DFT results

DFT (PBE) predicts that In2GaAlO6 [P-6m2] has a hole mass (harmonic mean over directions) of 1.843 m_e.